gas-phase abstraction Ru(CH2CHCHCH2)(PhEt) + Br → Ru(cyclo[C(CHCH3)CHCHCHCHCH])(CH2CHCHCH2) + HBr, PhEt: ethylbenzene | ωB97M-V//ωB97X-D3(BJ) (remark: this method missed its lab check on activation energies; the saddle lies below the separated products) | activation enthalpy at 298 K (from separated reactants, doublet path): -3.5 kJ/mol
gas-phase silylation reaction SiF4 + Si2Cl6 → SiCl3SiF3 + SiCl3F | PW6B95-D3(BJ)//ωB97X-D3(BJ) (remark: not checked against measurements) | activation enthalpy at 298 K (from separated reactants, singlet path): 282.8 kJ/mol
gas-phase proton-transfer reaction SiH2I2 + CH3CH2OH → SiH2IOCH2CH3 + HI | CCSD(T)//ωB97X-D3(BJ) (remark: the same calculation in ωB97M-V missed its lab check on activation energies; its basis overbinds saddles with such heavy atoms, so the barrier is probably too low) | activation enthalpy at 298 K (from separated reactants, singlet path): 20.1 kJ/mol
gas-phase proton-transfer reaction SiCl4 + CH3C(O)OH → SiCl3OC(CH3)(O) + HCl | CCSD(T)//ωB97X-D3(BJ) (remark: the same calculation in ωB97M-V missed its lab check on activation energies; part of the path wasn't followed, so the barrier may be higher) | activation enthalpy at 298 K (from separated reactants, singlet path): 66.2 kJ/mol
gas-phase ligand exchange Mo(CH2CHCH2)Cp(CO)2 + Al(C2H5)3 → Mo(C2H5)Cp(CO)2 + Al(CH2CHCH2)(C2H5)2 | PBE0-D3(BJ)//ωB97X-D3(BJ) (remark: not checked against measurements) | activation enthalpy at 298 K (from separated reactants, singlet path): 104.7 kJ/mol
gas-phase proton-transfer reaction CrO2Cl2 + CH3OH → CrO2(CH3O)Cl + HCl | PW6B95-D3(BJ)//ωB97X-D3(BJ) (remark: the same calculation in ωB97M-V missed its lab check on activation energies) | activation enthalpy at 298 K (from separated reactants, singlet path): 61.0 kJ/mol
gas-phase abstraction Nb((CH3)3CN)(N(CH3)2)3 + OH → Nb(CH3C(CH2)(CH3)N)(N(CH3)2)3 + H2O | PW6B95-D3(BJ)//ωB97X-D3(BJ) (remark: the same calculation in ωB97M-V missed its lab check on activation energies) | activation enthalpy at 298 K (from separated reactants, doublet path): -18.2 kJ/mol
gas-phase proton-transfer reaction Si(CH3)2(OCH3)2 + CH3OH → Si(CH3)(OCH3)3 + CH4 | ωB97M-V//ωB97X-D3(BJ) (remark: this method missed its lab check on activation energies) | activation enthalpy at 298 K (from separated reactants, singlet path): 159.8 kJ/mol